crystal & space group & case & theory & remark & result \\
\hline
ZrHfO$_4$ & No. 7 & zirconium–oxygen divacancy, on the O sublattice with 1 Hf and 2 Zr neighbours, average bond length 2.11 Å, total magnetization 1 μB for q = +1 and 0 μB for q = 0, in a metastable structure at q = +1 & DFT (r2SCAN) & from an extrapolated curve; such values missed their lab check & relaxation energy in charge state +1, from the equilibrium geometry of charge state 0 0.86 eV; S$_{HR}$ in charge state +1, from the geometry of charge state 0 25 \\
α-Al2O3 & R-3c & interstitial Pt, net spin 1 μB at charge +1 and 0 μB at charge 0 & DFT (r2SCAN) & such values missed their lab check & relaxation energy in charge state +1, from the equilibrium geometry of charge state 0 1.81 eV; relaxation energy in charge state 0, from the equilibrium geometry of charge state +1 1.98 eV \\
4H-SiC & No. 186 & silicon monovacancy neighboring boron substituting for carbon, on the hexagonal site of Si and the quasi-cubic site of C, magnetic moment 1 μB at charge 0 and 2 μB at charge -1, metastable configuration at charge 0 & DFT (r2SCAN) & the same atoms are lower as another defect; may be a broken-symmetry spin state; such values missed their lab check & relaxation energy in charge state 0, from the equilibrium geometry of charge state -1 0.22 eV; S$_{HR}$ in charge state 0, from the geometry of charge state -1 3.7; 1D effective phonon energy ħΩ, charge 0, 0/-1 CCD 44 meV; relaxation energy in charge state -1, from the equilibrium geometry of charge state 0 0.23 eV; S$_{HR}$ in charge state -1, from the geometry of charge state 0 4.0; 1D effective phonon energy ħΩ, charge -1, 0/-1 CCD 45 meV \\
beta-Si$_3$N$_4$ & - & germanium substituting for silicon neighboring carbon substituting for silicon, net magnetization 1 μB (q = +1), 0 μB (q = 0), metastable geometry for q = 0 & DFT (r2SCAN) & from an extrapolated curve; such values missed their lab check & relaxation energy in charge state +1, from the equilibrium geometry of charge state 0 1.19 eV \\
zinc-blende BP & F-43m & La on B's site & DD-RSH-CAM & not converged with the cell's size; unreliable, as a larger cell changes the relaxation energy greatly & reorganisation energy λ for electron capture by a centre of charge +1 0.16 eV \\
anatase TiO2 & I41/amd & Cu on Ti's site, net spin 3 μB at charge 0 and 2 μB at charge -1 & DD-r2SCAN & the same atoms are lower as another defect; from an extrapolated curve; such values missed their lab check & relaxation energy in charge state 0, from the equilibrium geometry of charge state -1 1.12 eV; S$_{HR}$ in charge state 0, from the geometry of charge state -1 26 \\
wurtzite AlN & P63mc & Si on Al's site next to a vacancy of N, net spin 1 μB at charge -1 and 0 μB at charge -2, in a metastable form at charge -1 & HISS & one charge is never the lowest (negative U); such values missed their lab check & relaxation energy in charge state -1, from the equilibrium geometry of charge state -2 1.22 eV; S$_{HR}$ in charge state -1, from the geometry of charge state -2 24; 1D effective phonon energy ħΩ, charge -1, -1/-2 CCD 45 meV; relaxation energy in charge state -2, from the equilibrium geometry of charge state -1 1.06 eV; S$_{HR}$ in charge state -2, from the geometry of charge state -1 26; 1D effective phonon energy ħΩ, charge -2, -1/-2 CCD 35 meV \\
β-Ga2O3 & C2/m & S on O's site, on the O site with 3 Ga neighbours at a mean 1.91 Å, net spin 0 μB at charge +4 and 1 μB at charge +3, in a metastable form at charge +4 & DD-r2SCAN & it has rearranged away from the named sites; the same atoms are lower as another defect; a lower electronic state was found; one charge is never the lowest (negative U); from an extrapolated curve; such values missed their lab check & relaxation energy in charge state +3, from the equilibrium geometry of charge state +4 2.81 eV \\
alpha-quartz SiO$_2$ & - & silicon monovacancy neighboring zirconium substituting for silicon, M$_{tot}$ = 0 μ_B at q = 0, M$_{tot}$ = 1 μ_B at q = -1 & DD-r2SCAN & a lower electronic state was found; such values missed their lab check & relaxation energy in charge state 0, from the equilibrium geometry of charge state -1 3.39 eV; relaxation energy in charge state -1, from the equilibrium geometry of charge state 0 5.82 eV \\
ZB GaAs & - & hydrogen in an interstitial position neighboring oxygen substituting for arsenic, net magnetization 1 μB (q = +1), 0 μB (q = 0), metastable geometry for q = 0 & HISS & one charge is never the lowest (negative U); it has rearranged away from the named sites; from an extrapolated curve; such values missed their lab check & relaxation energy in charge state +1, from the equilibrium geometry of charge state 0 1.02 eV \\
c-In$_2$O$_3$ & - & tellurium substituting for oxygen, net magnetization 1 μB (q = +3), 0 μB (q = +2), metastable geometry for q = +3 & DD-r2SCAN & it has rearranged away from the named sites; one charge is never the lowest (negative U); such values missed their lab check & relaxation energy in charge state +3, from the equilibrium geometry of charge state +2 0.98 eV; relaxation energy in charge state +2, from the equilibrium geometry of charge state +3 1.11 eV \\
monoclinic HfO$_2$ & No. 14 & oxygen monovacancy neighboring sulfur substituting for oxygen, at O sites with 3 Hf neighbors (average 2.08 Å) and 3 Hf neighbors (average 2.08 Å), spin moment 1 μB in the +1 charge state and 0 μB in the 0 charge state, with the 0 charge state in a metastable structure & DD-r2SCAN & such values missed their lab check & relaxation energy in charge state +1, from the equilibrium geometry of charge state 0 0.96 eV; S$_{HR}$ in charge state +1, from the geometry of charge state 0 34; 1D effective phonon energy ħΩ, charge +1, +1/0 CCD 22 meV; relaxation energy in charge state 0, from the equilibrium geometry of charge state +1 0.88 eV; S$_{HR}$ in charge state 0, from the geometry of charge state +1 31; 1D effective phonon energy ħΩ, charge 0, +1/0 CCD 21 meV \\